When a Ga atom (with a share of the trapped electrons; neighbours O at 1.85, 1.86 and 1.95 Å; nearest metal In at 2.62 Å; 1.54 Å from the defect) at an O vacancy (charge 0; the missing O was bonded to 2 In and 1 Ga; nearest metals Ga at 1.5 Å, In at 1.8 Å, In at 2.4 Å, Zn at 3.2 Å and Zn at 3.2 Å) in a-InGaZnO$_{4}$ cooled at a rate of 3 × 10¹² K/s is calculated with r2SCAN meta-GGA (remark: such values missed their lab check; a learned potential made the glass), the quadrupole coupling C_Q of ⁷¹Ga is 19.4 MHz and the field-gradient asymmetry η is 0.71.
When a Ga atom (bonded to 5 O; 3.98 Å from the defect) at interstitial H (charge -1; as a hydroxyl; nearest metals Ga at 2.4 Å, Ga at 2.4 Å, Ga at 2.8 Å, Ga at 3.2 Å and Ga at 3.4 Å) in Ga$_{2}$O$_{3}$ (amorphous) is calculated with HSE06 on r2SCAN geometries (remark: such values missed their lab check; a learned potential made the glass; metals trap two of the electrons, and in HSE06 such forms are almost never as stable as charge +1; includes a lasting rearrangement of the glass), the quadrupole coupling C_Q of ⁷¹Ga is 22.7 MHz.
We ran LAK on r2SCAN geometries on a Ga atom (bonded to 5 O at 1.85 to 2.13 Å) in non-crystalline In–Ga–Zn oxide with [In]:[Ga]:[Zn] = 4:1:1 (pristine, quenched model 4) (remark: such values missed their lab check; a learned potential made the glass; the sign means little, as η is near 1) and found that its quadrupole coupling C_Q of ⁷¹Ga is 13.6 MHz.
When a Ga atom (bonded to 4 O; 3.88 Å from the defect) at an O vacancy holding two H (charge +2; as one H on metal and a hydroxyl; the missing O was bonded to 4 Zn; nearest metals Zn at 2.0 Å, Zn at 2.3 Å, Zn at 2.3 Å, Zn at 2.3 Å and Zn at 3.5 Å) in non-crystalline In–Ga–Zn oxide with [In]:[Ga]:[Zn] = 1:1:4 is calculated with r2SCAN meta-GGA (remark: such values missed their lab check; a learned potential made the glass), the quadrupole coupling C_Q of ⁷¹Ga is -20.4 MHz and the field-gradient asymmetry η is 0.84.
When a Ga atom (bonded to 4 O at 1.83 to 1.87 Å) (the highest in coupling of 4 such) in amorphous In-Ga-Zn oxide (In:Ga:Zn = 1:4:1) (defect-free, quenched sample 1) is calculated with r2SCAN meta-GGA (remark: such values missed their lab check; a learned potential made the glass), the quadrupole coupling C_Q of ⁷¹Ga is 19.5 MHz and the field-gradient asymmetry η is 0.57.
We ran r2SCAN meta-GGA on a Ga atom (bonded to 4 O at 1.82 to 1.92 Å) in amorphous In-Ga-Zn oxide (In:Ga:Zn = 5:1:6) (defect-free, quenched sample 2) (remark: such values missed their lab check; a learned potential made the glass) and found that its quadrupole coupling C_Q of ⁷¹Ga is -16.0 MHz and its field-gradient asymmetry η is 0.63.
When a Ga atom (bonded to 4 O at 1.81 to 1.91 Å) (the lower in coupling of 2 such) in amorphous Ga-Zn oxide (Ga:Zn = 2:1) (defect-free, quenched sample 2) is calculated with r2SCAN with semicore states (remark: such values missed their lab check; a learned potential made the glass), the quadrupole coupling C_Q of ⁷¹Ga is -20.1 MHz.
We ran r2SCAN meta-GGA on a Ga atom (bonded to 4 O; 3.38 Å from the defect) at an O vacancy holding two H (charge 0; as two H on metals; the missing O was bonded to 1 In and 2 Ga; nearest metals Ga at 1.8 Å, In at 2.1 Å, Ga at 2.5 Å, Zn at 3.3 Å and Ga at 3.4 Å) in non-crystalline In–Ga–Zn oxide with [In]:[Ga]:[Zn] = 2:3:1 (remark: such values missed their lab check; a learned potential made the glass; the sign means little, as η is near 1) and found that its quadrupole coupling C_Q of ⁷¹Ga is 10.6 MHz and its field-gradient asymmetry η is 0.91.
When a Ga atom (bonded to 5 O; 3.99 Å from the defect) at interstitial H (charge -1; as a hydroxyl; nearest metals Zn at 2.3 Å, Zn at 2.5 Å, Zn at 2.6 Å, In at 2.9 Å and Zn at 2.9 Å) in non-crystalline In–Ga–Zn oxide with [In]:[Ga]:[Zn] = 1:1:2 is calculated with LAK on r2SCAN geometries (remark: such values missed their lab check; a learned potential made the glass; it may ionize in a larger cell; metals trap two of the electrons, and in HSE06 such forms are almost never as stable as charge +1; includes a lasting rearrangement of the glass), the quadrupole coupling C_Q of ⁷¹Ga is -22.5 MHz.
We ran r2SCAN meta-GGA on a Ga atom (with a share of the trapped electrons; neighbours O at 1.82, 1.90 and 1.91 Å; nearest metal Ga at 2.35 Å; 6.42 Å from the defect) at interstitial H (charge -1; as a hydroxyl; nearest metals Zn at 2.3 Å, Zn at 2.4 Å, Ga at 2.4 Å, Zn at 2.7 Å and Zn at 2.9 Å) in non-crystalline In–Ga–Zn oxide with [In]:[Ga]:[Zn] = 1:3:6 (remark: such values missed their lab check; a learned potential made the glass; metals trap two of the electrons, and in HSE06 such forms are almost never as stable as charge +1) and found that its quadrupole coupling C_Q of ⁷¹Ga is -23.0 MHz and its field-gradient asymmetry η is 0.53.
We ran HSE06 on r2SCAN geometries on a Ga atom (bonded to 4 O; 3.14 Å from the defect) at an O vacancy holding two H (charge +2; as one H on metal and a hydroxyl; the missing O was bonded to 1 In, 2 Ga and 1 Zn; nearest metals Ga at 1.7 Å, Ga at 2.2 Å, In at 2.4 Å, Zn at 2.5 Å and Zn at 3.6 Å) in amorphous In-Ga-Zn oxide (In:Ga:Zn = 1:2:1) (remark: such values missed their lab check; a learned potential made the glass) and found that its quadrupole coupling C_Q of ⁷¹Ga is -9.0 MHz.
When a Ga atom (bonded to 4 O at 1.80 to 1.91 Å) in non-crystalline In–Ga–Zn oxide with [In]:[Ga]:[Zn] = 4:2:3 (pristine, quenched model 6) is calculated with r2SCAN meta-GGA (remark: such values missed their lab check; a learned potential made the glass), the quadrupole coupling C_Q of ⁷¹Ga is -17.9 MHz and the field-gradient asymmetry η is 0.78.
We ran HSE06 on r2SCAN geometries on a Ga atom (bonded to 4 O; 3.74 Å from the defect) at interstitial H (charge -1; as H on metal; nearest metals Ga at 1.6 Å, Ga at 2.5 Å, Ga at 2.8 Å, Ga at 3.0 Å and Ga at 3.3 Å) in amorphous Ga-Zn oxide (Ga:Zn = 5:1) (remark: such values missed their lab check; a learned potential made the glass; usually not the lowest form at this charge) and found that its quadrupole coupling C_Q of ⁷¹Ga is -18.7 MHz.
We ran HSE06 on r2SCAN geometries on a Ga atom (bonded to 5 O; to 4 O without the defect; 2.39 Å from the defect) at interstitial H (charge -1; as a hydroxyl; nearest metals Ga at 2.4 Å, Ga at 2.7 Å, In at 2.7 Å, Ga at 2.9 Å and Ga at 3.6 Å) in amorphous In-Ga-O with In:Ga = 1:5 (remark: such values missed their lab check; a learned potential made the glass; metals trap two of the electrons, and in HSE06 such forms are almost never as stable as charge +1; includes a lasting rearrangement of the glass) and found that its quadrupole coupling C_Q of ⁷¹Ga is -8.3 MHz.